According to r²SCAN, hafnium copper silicide (Hf₃Cu₄Si₂) (P6̄2m) has a volume of 14.9 Å³/atom. At the GGA-PBEsol level, the Yb-Zn compound YbZn₁₁ (I4₁/amd) shows an energy of formation of -0.19 eV/atom. At the r²SCAN level, lanthanum yttrium gallium selenide (La₃Y₂GaSe₄) (Cm) shows a density of states within about 0.4 eV of the Fermi level of 0.394 states/eV per atom. At the PET-OMAD-S (machine-learned potential) level, strontium tungsten sulfide (SrW₂S₆) (C2/m) shows a volume of 23.1 Å³/atom.